## Rh2AgZn3 in P4/mmm, neutral Ag-on-Zn antisite (next to 4 Ag, 4 Rh and 6 Zn), 24-atom cell, from the pure elements
r²SCAN results
energy of formation: 1.21 eV

## Hf2NbMo3 in R-3m, neutral vacancy on the niobium sublattice, 24-atom supercell, referenced to the pure elements
MS-PBEl results
remark: doubtful: it includes the strain energy of another functional's geometry
energy of formation: 3.48 eV